With PBE0-D3(BJ)//ωB97X-D3(BJ), we obtain for the gas-phase ion-pair formation e⁻ + GaH(OiPr) → Ga(OiPr)⁺ + H⁻ + e⁻ (remark: not checked against measurements) a thermochemical threshold E$_{th}$(0 K) of 9.11 eV.
With DFT-PBEsol, we obtain for the band of the O-H stretch of hydrogen-bonded OH bonded to three Mg (2 modes per cell) at the reacting site after the step O-H* + MoO2Cl2 → O-MoO2Cl* + HCl on hydroxylated MgO(111), with 13.1 bridging OH per nm² (computational cell 0.9 nm² in area) (remark: not checked against measurements; the product may have lower forms; rough, from few k-points) an I$_{IR}$ per cell (in-plane, x + y) of 460 km/mol.